Calculated properties

Within r2SCAN+DMFT at 600 K with no U on the anions, NbMoO$_{4}$ (P-42$_{1}$m) is found to have a threshold energy hν for an absorption coefficient of 5 per μm (insulator, DMFT) of 1.1 eV, a solar absorptance α$_{s}$ of a 200 nm thick film (DMFT) of 81 %, a DMFT absorption coefficient at 633 nm of 16.8 per μm and a 633 nm optical reflectivity within DMFT of 23 %.

Within PBEsol+DMFT at 600 K with no U on the anions, FeVO$_{4}$ (iron vanadate) (Cmcm) is found to have a threshold energy hν for an absorption coefficient of 5 per μm (insulator, DMFT) of 2.4 eV, a DMFT absorption coefficient at 633 nm of 0.0 per μm, a 633 nm optical reflectivity within DMFT of 18 %, a paramagnetic-phase gap from DMFT optics of 2.3 eV and a solar absorptance α$_{s}$ of a 200 nm thick film (DMFT) of 20 %. In the lab, FeVO4 (phase I, P-1) shows a band gap of 2.1 eV.